Calculated properties

- CH3OH adsorbed on Mo(110) precovered with 2.7 CH2CHCH2 per nm², 1.12 nm² cell: rev-vdW-DF2 d(O_ads–Mo_surf), shortest 2.33 angstrom, intra-adsorbate C–H bond length 1.10 angstrom, intra-adsorbate C–O bond length 1.44 angstrom, intra-adsorbate O–H bond length 0.99 angstrom